nickel platinum antimonide (Ni$_{5}$Pt$_{6}$Sb) (Immm) was studied in DFT-r2SCAN, where its Ni–Pt nearest-neighbor distance equals 2.58 Å and its Pt–Sb nearest-neighbor distance equals 2.71 Å.

CsIO$_{3}$ (Pmn2$_{1}$) was studied in DFT-r2SCAN, where its I–O nearest-neighbor distance equals 1.81 Å and its Cs–O nearest-neighbor distance equals 3.23 Å.

Within r²SCAN+U, potassium sodium plutonium oxide (K$_{2}$NaPuO$_{5}$) (Immm) is found to have a Pu–O nearest-neighbor distance of 1.93 Å, a K–O nearest-neighbor distance of 2.63 Å and a Na–O nearest-neighbor distance of 2.93 Å.

Within DFT-r2SCAN, the Sr-Mg-Cu-Ga compound Sr$_{2}$MgCu$_{4}$Ga$_{3}$ (P$\bar{4}$m2) is found to have a Cu–Ga nearest-neighbor distance of 2.47 Å, a Mg–Cu nearest-neighbor distance of 2.62 Å and a Sr–Cu nearest-neighbor distance of 3.28 Å.

Within DFT-r2SCAN, palladium mercury arsenide (Pd$_{5}$HgAs) (P4/mmm) is found to have a Pd–As nearest-neighbor distance of 2.49 Å and a Pd–Hg nearest-neighbor distance of 2.84 Å.

In2SnI8 (C2/m) was studied in r²SCAN+rVV10, where its In–I nearest-neighbor distance equals 2.69 Å and its Sn–I nearest-neighbor distance equals 3.17 Å.

MgSn(PO$_{4}$)$_{2}$ (C2/m) was studied in DFT-r2SCAN, where its P–O nearest-neighbor distance equals 1.48 Å, its Mg–O nearest-neighbor distance equals 1.96 Å and its Sn–O nearest-neighbor distance equals 2.01 Å.

Within DFT-r2SCAN, the Cu-Au-In compound CuAu$_{4}$In$_{4}$ (I$\bar{4}$2m) is found to have a Cu–Au nearest-neighbor distance of 2.55 Å and a Cu–In nearest-neighbor distance of 2.68 Å.

CaPd6In5 (Cmmm) was studied in DFT-r2SCAN, where its Pd–In nearest-neighbor distance equals 2.76 Å and its Ca–Pd nearest-neighbor distance equals 2.92 Å.

Ni2Pd4Pt3 (C2/m) was studied in DFT-r2SCAN, where its Ni–Pt nearest-neighbor distance equals 2.61 Å, its Ni–Pd nearest-neighbor distance equals 2.67 Å, its Pd–Pt nearest-neighbor distance equals 2.68 Å and its distance between nearest platinum atoms equals 2.68 Å.

Within DFT-r2SCAN, the Rh-Zr-In compound Rh$_{2}$ZrIn (Fm$\bar{3}$m) is found to have a Rh–In nearest-neighbor distance of 2.80 Å and a Rh–Zr nearest-neighbor distance of 2.80 Å.

cerium yttrium sulfide (Ce$_{4}$Y$_{11}$S$_{22}$) (C2/m) was studied in DFT-r2SCAN, where its Y–S nearest-neighbor distance equals 2.66 Å and its Ce–S nearest-neighbor distance equals 2.91 Å.

Within DFT-r2SCAN, scandium gold carbide (Sc$_{2}$AuC) (P6$_{3}$/mmc) is found to have a Sc–C nearest-neighbor distance of 2.30 Å and a Sc–Au nearest-neighbor distance of 2.90 Å.

Within r²SCAN+rVV10, C$_{14}$H$_{15}$N$_{5}$O$_{6}$ (Pc) is found to have a distance between nearest nitrogen atoms of 1.33 Å and a distance between nearest carbon atoms of 1.37 Å.

RbBrF2 (P63/mmc) was studied in DFT-r2SCAN, where its Br–F nearest-neighbor distance equals 1.98 Å and its Rb–F nearest-neighbor distance equals 2.83 Å.

titanium manganese gallium carbide (Ti$_{4}$Mn$_{2}$Ga$_{3}$C$_{3}$) (C2/c) was studied in DFT-r2SCAN, where its Mn–C nearest-neighbor distance equals 2.06 Å, its Ti–C nearest-neighbor distance equals 2.08 Å and its Mn–Ga nearest-neighbor distance equals 2.68 Å.

the Tm-Al compound TmAl (Pbcm) was studied in DFT-r2SCAN, where its distance between nearest aluminum atoms equals 2.70 Å and its Tm–Al nearest-neighbor distance equals 3.00 Å.

Within r²SCAN+rVV10, Na₂CeAcTe₄ (P2/m) is found to have a Ce–Te nearest-neighbor distance of 3.22 Å, a Na–Te nearest-neighbor distance of 3.23 Å and an Ac–Te nearest-neighbor distance of 3.30 Å.

Tl$_{2}$CuCl$_{3}$F (Immm) was studied in r²SCAN+U, where its Cu–F nearest-neighbor distance equals 1.94 Å, its Cu–Cl nearest-neighbor distance equals 2.33 Å and its Tl–Cl nearest-neighbor distance equals 3.06 Å.

NaAgAs2O6 (C2/c) was studied in DFT-r2SCAN, where its As–O nearest-neighbor distance equals 1.64 Å, its Ag–O nearest-neighbor distance equals 2.31 Å and its Na–O nearest-neighbor distance equals 2.31 Å.

Sr6Au2Ga (Fmmm) was studied in r²SCAN+rVV10, where its Sr–Au nearest-neighbor distance equals 3.24 Å and its Sr–Ga nearest-neighbor distance equals 3.31 Å.

Within DFT-r2SCAN, the Co-Ir compound CoIr$_{4}$ (R$\bar{3}$m) is found to have a Co–Ir nearest-neighbor distance of 2.59 Å and a distance between nearest iridium atoms of 2.70 Å.

Within DFT-r2SCAN, rubidium calcium plutonium oxide (Rb$_{3}$Ca$_{2}$PuO$_{6}$) (C2/m) is found to have a Pu–O nearest-neighbor distance of 2.17 Å, a Ca–O nearest-neighbor distance of 2.40 Å and a Rb–O nearest-neighbor distance of 2.84 Å.

Within DFT-r2SCAN, the La-Mg-Fe-Pt compound La$_{2}$Mg$_{4}$FePt (Amm2) is found to have a Mg–Fe nearest-neighbor distance of 2.81 Å, a Mg–Pt nearest-neighbor distance of 2.81 Å, a La–Fe nearest-neighbor distance of 2.86 Å and a La–Pt nearest-neighbor distance of 2.96 Å.

Within r²SCAN+U, cobalt manganese chromium oxide (CoMnCrO$_{4}$) (P4$_{1}$22) is found to have a Mn–O nearest-neighbor distance of 1.94 Å, a Co–O nearest-neighbor distance of 1.96 Å and a Cr–O nearest-neighbor distance of 1.96 Å.

Within r²SCAN+rVV10, magnesium gallium bromide (MgGa$_{2}$Br$_{4}$) (C2/m) is found to have a Mg–Br nearest-neighbor distance of 2.65 Å and a Ga–Br nearest-neighbor distance of 2.80 Å.

scandium zirconium sulfide (Sc$_{2}$ZrS$_{3}$) (P6$_{3}$/mmc) was studied in DFT-r2SCAN, where its Sc–S nearest-neighbor distance equals 2.54 Å and its Zr–S nearest-neighbor distance equals 2.65 Å.

calcium copper fluoride (CaCuF$_{5}$) (C2/c) was studied in DFT-r2SCAN, where its Cu–F nearest-neighbor distance equals 1.84 Å and its Ca–F nearest-neighbor distance equals 2.20 Å.

Within DFT-r2SCAN, magnesium indium antimonide (Mg$_{6}$In$_{5}$Sb) (P2/m) is found to have a Mg–In nearest-neighbor distance of 3.14 Å and a Mg–Sb nearest-neighbor distance of 3.16 Å.

CeTh4O10 (R-3m) was studied in DFT-r2SCAN, where its Ce–O nearest-neighbor distance equals 2.34 Å and its Th–O nearest-neighbor distance equals 2.40 Å.

Rb$_{4}$Cu$_{2}$SbP (Amm2) was studied in r²SCAN+rVV10, where its Cu–P nearest-neighbor distance equals 2.20 Å, its Cu–Sb nearest-neighbor distance equals 2.52 Å, its distance between nearest rubidium atoms equals 3.40 Å and its Rb–P nearest-neighbor distance equals 3.51 Å.

scandium zirconium nitride (ScZr$_{3}$N) (Pm$\bar{3}$m) was studied in DFT-r2SCAN, where its Zr–N nearest-neighbor distance equals 2.28 Å and its Sc–Zr nearest-neighbor distance equals 3.23 Å.